crystal; space group; case; functional; remark; result
amorphous multicomponent oxide with In, Ga and Zn cations in a mole ratio of 1:4:1; -; "O atom (bonded to 1 In and 2 Ga; 3.08 Å from the defect) at an O vacancy (charge 0; the missing O was bonded to 1 In and 3 Ga; nearest metals Ga at 1.5 Å, Ga at 2.0 Å, Ga at 2.4 Å, In at 2.5 Å and Ga at 3.2 Å)"; DFT (r2SCAN); "not checked against measurements; a learned potential made the glass; with the core hole its sign may differ"; "O 1s XPS binding energy shift (initial-state approximation) referenced to the mean of all O sites in the defect-free film 0.02 eV; initial-state O 1s core-level shift (CLS) from the same atom's binding energy in the pristine structure 0.03 eV"
Cu; Fm-3m; randomly distributed substitutional Ge on Cu sites, N_defects/N_sites = 5.8/100; LDA on PBEsol geometries; -; DOS at EF 0.29 states/(eV atom)